PBEsol predicts that the point defect Li_i^{0} in SC16 gallium arsenide (Pa-3) (32-site supercell) has a maximum host-atom displacement of 0.343 Å. PBEsol gives a two-dimensional (2D) nanosheet of molybdenum disulfide (MoS2) an ionization energy of 5.93 eV. PBEsol predicts that Mn substituting for Fe in PdFe (R-3m) (25% Mn) has an electronic DOS in a window of about ±0.4 eV centered on the Fermi energy of 1.008 states/eV per atom, a spin polarization near EF of -53.28 %, a net μ_spin per cell of 13.48 μ_B and a highest spin moment of any atom of 3.393 μ_B. RPBE gives a fcc cobalt(311) slab (13.8 Å thin film) (remark: doubtful) a N(EF) of 1.131 states/eV per atom.